Calculated properties

hydroxyl-terminated monoclinic HfO$_{2}$ ($\bar{1}$11) (terminal OH: 2.3 nm⁻², bridging OH: 2.3 nm⁻², H$_{2}$O: 2.3 nm⁻²), F atom (no bond to the surface; accepting an H bond from O) of reacted NF3 (split into FNO (with O from the slab, with no bond to the surface) and 2 × F (on Hf)), θ = 0.76 nm⁻² by r²SCAN+rVV10 (remark: other products may be lower) => H···A contact length of the accepted hydrogen bond (D = O) 1.64 Å, vertical offset Δz from the highest non-H atom of the pre-adsorption surface 1.5 Å